First-principles data

DFT-PBEsol predicts that barium gallium aluminum sulfide (BaGaAlS4) (P4/nbm) has an orientationally averaged refractive index in the long-wavelength limit of 2.223 and a birefringence Δn (ne − no) of 0.152.
DFT-PBEsol gives Sr2TeCl2 (P-3m1) an orientationally averaged refractive index in the long-wavelength limit of 2.048 and a birefringence Δn (ne − no) of -0.098.
DFT-PBEsol predicts that cesium cadmium oxide (Cs2CdO2) (I4/mmm) has an orientationally averaged refractive index in the long-wavelength limit of 1.858.
DFT-PBEsol predicts that ordered Hf0.5Zr0.5GeO4 (I-4) has an orientationally averaged refractive index in the long-wavelength limit of 2.205 and a birefringence Δn (ne − no) of -0.065.
DFT-PBEsol predicts that InAl2P2As (Cm) has an orientationally averaged refractive index in the long-wavelength limit of 3.099.
DFT-PBEsol predicts that potassium beryllium oxide (K2BeO2) (I4/mmm) has an orientationally averaged refractive index in the long-wavelength limit of 1.618 and a birefringence Δn (ne − no) of 0.027.
DFT-PBEsol predicts that ordered Mg0.5Cd0.25Zn0.25O (P-4m2) has an orientationally averaged refractive index in the long-wavelength limit of 2.051.
DFT-r2SCAN gives calcium tin selenide (CaSn2Se3) (Immm) (shear strain of +2.25% between the [001] and [010] directions) (remark: doubtful) an orientationally averaged refractive index in the long-wavelength limit of 3.974.
DFT-PBEsol predicts that rubidium thorium gold sulfide (Rb2ThAu2S4) (C2/m) (remark: doubtful) has an orientationally averaged refractive index in the long-wavelength limit of 2.590.
DFT-PBEsol predicts that magnesium zirconium oxide (Mg2ZrO4) (C2/m) has an orientationally averaged refractive index in the long-wavelength limit of 1.875.
DFT-PBEsol gives RbMgP (P4/nmm) an orientationally averaged refractive index in the long-wavelength limit of 2.506.
DFT-r2SCAN gives MgY4Se7 (Cm) an orientationally averaged refractive index in the long-wavelength limit of 2.678.
DFT-PBEsol predicts that yttrium lutetium oxide (Y3LuO6) (P3m1) has an orientationally averaged refractive index in the long-wavelength limit of 2.129 and a birefringence Δn (ne − no) of -0.040.
DFT-r2SCAN predicts that rhombohedral perovskite potassium niobate (under uniaxial strain of +0.75% in the [1-100] direction) has an orientationally averaged refractive index in the long-wavelength limit of 2.205. In the lab, unstrained KNbO3 (Amm2) shows a refractive index of 2.3.
DFT-PBEsol predicts that AgBS2 (P21) has an orientationally averaged refractive index in the long-wavelength limit of 2.784.
DFT-PBEsol gives LiAlSe2 (lithium aluminum selenide) (R-3m) an orientationally averaged refractive index in the long-wavelength limit of 2.700 and a birefringence Δn (ne − no) of -0.257.
DFT-PBEsol gives GeSiC2 (P-4m2) (at 2 GPa) an orientationally averaged refractive index in the long-wavelength limit of 2.745.
DFT-PBEsol gives scandium indium aluminum nitride (Sc2InAl3N6) (P-3m1) an orientationally averaged refractive index in the long-wavelength limit of 2.791.
DFT-PBEsol predicts that Sc2InAl2N5 (R3m) has an orientationally averaged refractive index in the long-wavelength limit of 2.896.
DFT-PBEsol gives potassium lithium sulfide (KLiS) (P-6m2) an orientationally averaged refractive index in the long-wavelength limit of 1.908 and a birefringence Δn (ne − no) of 0.026.
DFT-PBEsol gives Ca2PCl (R-3m) an orientationally averaged refractive index in the long-wavelength limit of 2.397.
DFT-PBEsol predicts that BaMg2As2O8 (R-3) has an orientationally averaged refractive index in the long-wavelength limit of 1.801 and a birefringence Δn (ne − no) of -0.022.
DFT-PBEsol gives PbGe2S6 (Fdd2) (remark: doubtful) an orientationally averaged refractive index in the long-wavelength limit of 2.984.
DFT-PBEsol predicts that tantalum iridium silicide (TaIrSi) (F-43m) has an orientationally averaged refractive index in the long-wavelength limit of 4.209 and a birefringence Δn (ne − no) of 0.000.
DFT-PBEsol gives ordered KMgP0.5As0.5 (P4mm) an orientationally averaged refractive index in the long-wavelength limit of 2.559.
DFT-PBEsol gives ordered Sc0.6In0.2Al0.2N (R3m) an orientationally averaged refractive index in the long-wavelength limit of 3.005.
DFT-PBEsol predicts that half-Heusler TaCoSn has an orientationally averaged refractive index in the long-wavelength limit of 4.606 and a birefringence Δn (ne − no) of 0.000.
DFT-PBEsol gives Ba4SbI5 (C2/m) an orientationally averaged refractive index in the long-wavelength limit of 2.133.
DFT-PBEsol gives CaZrO3 (R-3) an orientationally averaged refractive index in the long-wavelength limit of 2.035 and a birefringence Δn (ne − no) of -0.141. In the lab, CaZrO3 (orthorhombic perovskite, Pnma) shows a refractive index of 2.06 (at 589 nm, greatest principal value).
DFT-PBEsol predicts that CdB2GeO6 (R-3) has an orientationally averaged refractive index in the long-wavelength limit of 1.923 and a birefringence Δn (ne − no) of -0.139.
DFT-PBEsol predicts that K2RhO2F (P-3m1) has an orientationally averaged refractive index in the long-wavelength limit of 2.275.
DFT-PBEsol gives MgGeO3 (R32) an orientationally averaged refractive index in the long-wavelength limit of 1.951 and a birefringence Δn (ne − no) of 0.036. Experimentally, MgGeO3 (phase not stated) has a refractive index of 1.755 (at 589 nm, middle principal value).